First-principles data

Task: estimate the ωB97X-D3(BJ) result for gaseous NbF5(thf)⁻ (doublet, anion of: pentafluoro(tetrahydrofuran)niobium).
Answer: minimum center–ligand bond length r(Nb–F) 1.910 Å, longest Nb(center)–F(ligand) distance 1.996 Å, distance between Nb and O 2.324 Å, smallest angle between two Nb–F bonds at the same Nb atom 88 deg, maximum F-Nb-F angle 174 deg and min ∠F-Nb-O 79 deg